- rhombohedral Na3HgF6 (R3, no. 146): r2SCAN+SOC volume 14.2 Å³/atom
- SrCa2LiN (P4/mmm): hybrid DFT (HSE06) density of states within about 0.2 eV of the Fermi level 0.555 states/eV per atom
- orthorhombic Y6Zn3AlGa2 (Immm, no. 71), +1.2% uniaxial strain along [001]: DFT-PBEsol volume 22.2 Å³/atom
- rocksaline MgMoN2, -4.5% biaxial strain in the (10-10) plane: DSH theoretical band gap 1.20 eV
- trigonal SnGeTiO6 (P312, no. 149): GW (G0W0@PBEsol) theoretical band gap 4.08 eV
- orthorhombic Ta3Mo5 (Fmmm, no. 69): EAM (force field) volume 16.4 Å³/atom
- rhombohedral KIBr2 (R-3m, no. 166): HSEsol volume 35.4 Å³/atom
- cubic PdIn (Pm-3m, no. 221): LAK density of states within about 0.2 eV of the Fermi level 0.327 states/eV per atom, mean Fermi velocity 10.86 10⁵ m/s
- tetragonal Ca2MnSeO6 (I4/m, no. 87): DFT (r2SCAN) (remark: not the ground state) magnetic moment 0.30 μB/atom
- SrLaCuIn (F-43m), on the lattice of SrLaAuIn: hybrid DFT (HSE06) theoretical band gap 0.00 eV
- rhombohedral Sc3S2 (R-3m, no. 166), +6.75% shear strain between [11-20] and [0001]: DFT-PBEsol (remark: without LO-TO splitting) highest zone-center phonon 371 cm-1
- orthorhombic CuSn5 (Cmmm, no. 65), on the lattice of AgSn5: DFT (r2SCAN) lowest optical phonon at the zone centre (negative if imaginary) -72.19 cm⁻¹
- monoclinic Ta2NbC2 (C2/c, no. 15): DFT (r2SCAN) electron-phonon coupling constant λ 0.388, electrons' mean free path at 300 K 7.507 nm
- rhombohedral Ta4W (R-3m, no. 166): WC density of states within about 0.2 eV of the Fermi level 1.096 states/eV per atom
- LiLaAg2P2 (P-3m1): MACE-MPA-0 (machine-learned potential) (remark: without LO-TO splitting) highest zone-center phonon 292 cm-1
- rhombohedral ordered ZnS0.75Te0.25 (R3m, no. 160): vdW-DF3-opt2 theoretical smallest direct gap 0.166 eV